Computed values

According to PBEsol, a two-dimensional structure of platinum ditelluride (under an in-plane biaxial strain of +2%) (remark: doubtful) has an energy relative to the unstrained cell of 9.685 meV/atom.

At the LDA level, KAlRu2O6 in Imm2, No. 44 (-0.5% (001) biaxial strain) shows an energy relative to the unstrained cell of 0.469 meV/atom and a mean in-plane stress, positive in tension of -1.532 GPa.

At the MACE-MPA-0 (machine-learned potential) level, monoclinic cobalt diarsenide (shear strain of +1.5% between the [010] and [001] directions) shows an energy relative to the unstrained cell of 1.256 meV/atom and a shear stress of 1.708 GPa.

At the LDA level, W2SSeTe2 in P3m1 (+3% biaxial strain in the (0001) plane, other dimensions held) shows an energy relative to the unstrained cell of 24.55 meV/atom and a mean in-plane stress, positive in tension of 5.943 GPa.

According to PET-OMat-S (machine-learned potential), NiSi in Pmmn (+0.5% uniaxial strain along [010]) has an energy relative to the unstrained cell of 0.030 meV/atom and a uniaxial stress, positive in tension of 0.430 GPa.

At the PBEsol level, ordered Mg0.5Zn0.5Te in P3m1, No. 156 (-1.6% (0001) biaxial strain) shows an energy relative to the unstrained cell of 4.045 meV/atom and a mean in-plane stress, positive in tension of -1.300 GPa.

According to SevenNet-0+D3(BJ) (machine-learned potential), HfZrO4 in P-4m2 (+2.25% shear strain between [110] and [001]) has an energy relative to the unstrained cell of 0.229 meV/atom and a shear stress of 0.330 GPa.

At the GFN1-xTB (tight binding) level, ordered Ga0.75Al0.25N in P3m1, No. 156 (+2.4% (10-10) biaxial strain, out-of-plane dimension fixed) shows an energy relative to the unstrained cell of 10.13 meV/atom and a mean in-plane stress, positive in tension of 4.967 GPa.

According to PET-OMat-S+D3(BJ) (machine-learned potential), a two-dimensional structure of VSeTe (uniaxial ε = +2% along the shortest lattice translation) has an energy relative to the unstrained cell of 2.109 meV/atom and a uniaxial stress, positive in tension of 0.997 N/m.

At the PET-OMat-S+D3(BJ) (machine-learned potential) level, Bi3SbTe6 in R3m, No. 160 (+1% (001) biaxial strain, out-of-plane dimension fixed) shows an energy relative to the unstrained cell of 1.794 meV/atom and a mean in-plane stress, positive in tension of 0.840 GPa.

At the PET-OMat-S (machine-learned potential) level, K2ZrWO6 in P4/mmm (+3% shear strain between [110] and [001]) shows an energy relative to the unstrained cell of 2.862 meV/atom and a shear stress of 2.231 GPa.

At the PET-OMat-S (machine-learned potential) level, calcite CaCO3 in R-3c (-0.8% biaxial strain in the (0001) plane) shows an energy relative to the unstrained cell of 0.748 meV/atom and a mean in-plane stress, positive in tension of -1.241 GPa.

At the PET-OMAD-S (machine-learned potential) level, ordered Al0.5In1.5O3 in R3, No. 146 (-3% (10-10) biaxial strain) shows an energy relative to the unstrained cell of 18.11 meV/atom and a mean in-plane stress, positive in tension of -8.487 GPa.

According to PBE, PtNiGe2 in Pmc2_1, No. 26 (+1.2% (001) biaxial strain) (remark: doubtful) has an energy relative to the unstrained cell of 2.419 meV/atom.

According to MACE-MPA-0 (machine-learned potential), ordered K0.5Li0.5TaO3 in Pmm2, No. 25 (ε_[010] = +1.6%, uniaxial) has an energy relative to the unstrained cell of 2.904 meV/atom and a uniaxial stress, positive in tension of 4.444 GPa.

At the PBEsol level, FeCoNi2 in Pmm2, No. 25 (+2.4% (010) biaxial strain) (remark: doubtful) shows an energy relative to the unstrained cell of 9.850 meV/atom.

At the PW91 level, Sn3SiO8 in Cmmm (+3% uniaxial strain along [001], other dimensions held) shows an energy relative to the unstrained cell of 12.45 meV/atom and a uniaxial stress, positive in tension of 10.89 GPa.

At the SevenNet-l3i5 (machine-learned potential) level, Ti2NbWCo8 in Pmm2, No. 25 (+2% (010) biaxial strain, out-of-plane dimension fixed) shows an energy relative to the unstrained cell of 13.64 meV/atom and a mean in-plane stress, positive in tension of 8.331 GPa.

At the PET-MAD-S 1.6 (machine-learned potential) level, ordered Sn0.375Si0.125Ge0.5 in P3m1, No. 156 (ε_[0001] = +2%, uniaxial) shows an energy relative to the unstrained cell of 3.209 meV/atom and a uniaxial stress, positive in tension of 1.861 GPa.

According to r2SCAN, disilicon dinitride oxide in Cmc2_1, No. 36 (-3% (010) biaxial strain) has an energy relative to the unstrained cell of 23.21 meV/atom and a mean in-plane stress, positive in tension of -10.48 GPa.

At the SevenNet-l3i5+D3(BJ) (machine-learned potential) level, InCuGa2O4 in P-6m2, No. 187 (shear strain of +3.38% between the [0001] and [11-20] directions) shows an energy relative to the unstrained cell of 0.866 meV/atom and a shear stress of 0.685 GPa.

According to PET-OMat-S (machine-learned potential), ordered Ba0.5Sr0.5HfO3 in P4/mmm, No. 123 (+2% axial strain along [110] at fixed cross-section) (remark: doubtful: the cells may differ in a second way, such as a distortion that only some of them made, so their differences needn't come from the stated change) has an energy relative to the unstrained cell of 4.874 meV/atom and a uniaxial stress, positive in tension of 5.610 GPa.

At the PBEsol level, Cu2ZnGeSe4 in I-4 (-0.75% biaxial strain in the (001) plane) shows an energy relative to the unstrained cell of 0.662 meV/atom and a mean in-plane stress, positive in tension of -0.616 GPa.

According to PBE, SnSi3Ge4 in I-42m (+1.2% shear strain between [001] and [110]) has an energy relative to the unstrained cell of 0.618 meV/atom and a shear stress of 0.689 GPa.

At the PET-OMat-S (machine-learned potential) level, TiTa6 in R-3, No. 148 (+0.75% (0001) biaxial strain) shows an energy relative to the unstrained cell of 1.081 meV/atom and a mean in-plane stress, positive in tension of 1.269 GPa.

According to PBE, Li4PbSe2I2 in P4/mmm (+3.6% uniaxial strain along [100]) has an energy relative to the unstrained cell of 3.422 meV/atom and a uniaxial stress, positive in tension of 1.123 GPa.

According to CHGNet 0.3.0 (machine-learned potential), c-boron nitride (+2% (001) biaxial strain, out-of-plane dimension fixed) has an energy relative to the unstrained cell of 11.48 meV/atom and a mean in-plane stress, positive in tension of 14.91 GPa.

According to GFN1-xTB (tight binding), zinc-blende GaN in F-43m (+0.5% uniaxial strain along [111]) has an energy relative to the unstrained cell of 0.169 meV/atom and a uniaxial stress, positive in tension of 0.858 GPa.

At the MACE-MPA-0 (machine-learned potential) level, thiospinel CuV2S4 (-1% (110) biaxial strain) shows an energy relative to the unstrained cell of 1.440 meV/atom and a mean in-plane stress, positive in tension of -1.350 GPa.

At the GFN1-xTB (tight binding) level, GaAl2P2As in Cm, No. 8 (+3% (001) biaxial strain) shows an energy relative to the unstrained cell of 17.08 meV/atom and a mean in-plane stress, positive in tension of 3.924 GPa.

At the non-SCC DFTB (tight binding) level, β-silicon nitride (ε_[0001] = +0.75%, uniaxial) shows an energy relative to the unstrained cell of 0.979 meV/atom and a uniaxial stress, positive in tension of 3.945 GPa.

At the LDA level, tungsten disulfide in P6_3/mmc, No. 194 (-1% (0001) biaxial strain) shows an energy relative to the unstrained cell of 3.492 meV/atom and a mean in-plane stress, positive in tension of -3.267 GPa.